Calculated properties

HSE12s+SOC predicts that an atomically thin sheet of monoclinic ScTeSe4 in C2/m, no. 12 (1L nanosheet) has a work function of 6.20 eV. r²SCAN predicts that orthorhombic WZrGe(100) surface in Pnma, no. 62 (14.0 Å thick film) has a work function of 3.11 eV. HSE06 predicts that tetragonal InAu2(101) surface in I4/mcm, no. 140 (6.8 Å thick film) has a work function of 4.46 eV. PBEsol predicts that cubic PtRhScMg(110) surface in F-43m, no. 216 (8.9 Å thick film) has a work function of 4.18 eV.